First-principles data

C12H14Cl2I4N2Pb (P21/c) / r²SCAN+rVV10 / Vzz(N) 1.80 ×10²¹ V/m² / EFG asymmetry parameter η at the N site 0.25 / size of the N NMR quadrupolar coupling CQ 0.888 MHz / maximum nitrogen nuclear quadrupole resonance (NQR) frequency 0.721 MHz / Vzz(Pb) -11.1 ×10²¹ V/m² / EFG asymmetry parameter η at the Pb site 0.74
La2NiPt (P2_1/m, #11) / r²SCAN / Vzz(Ni) 2.87 ×10²¹ V/m² / EFG asymmetry parameter η at the Ni site 0.13 / size of the Ni NMR quadrupolar coupling CQ 11.2 MHz / maximum nickel nuclear quadrupole resonance (NQR) frequency 5.64 MHz
Ca3SiN (Pm-3m, #221) / r²SCAN / Vzz(Ca) -9.21 ×10²¹ V/m² / EFG asymmetry parameter η at the Ca site 0.00 / size of the Ca NMR quadrupolar coupling CQ 9.09 MHz / maximum calcium nuclear quadrupole resonance (NQR) frequency 1.95 MHz / Vzz(Si) 0.00 ×10²¹ V/m² / Vzz(N) 0.00 ×10²¹ V/m²
Sc3Co2Ru (P4/mmm, #123) / r²SCAN / Vzz(Co) -1.06 ×10²¹ V/m² / EFG asymmetry parameter η at the Co site 0.00 / size of the Co NMR quadrupolar coupling CQ 10.8 MHz / maximum cobalt nuclear quadrupole resonance (NQR) frequency 2.31 MHz